Q: What does r2SCAN+rVV10 give for beta-Si3N4 (P63/m)?
A: The density is 3.21 g/cm³, the energy above competing phases is -519 meV/atom and the cohesive energy is 6.15 eV/atom.
In experiments on Si3N4 (P63/m), the density is 3.1 g/cm³ (β, ceramic, hot-pressed). In experiments on Si3N4 (hexagonal), the cohesive energy is 5.93 eV per atom (atomization energy from thermochemical data at 298 K).

Q: What does r²SCAN give for RbNa2 (Fd-3m)?
A: The density is 1.36 g/cm³, the energy above competing phases is 4 meV/atom, the cohesive energy is 0.96 eV/atom and the states at Fermi level is 0.57 per eV per atom.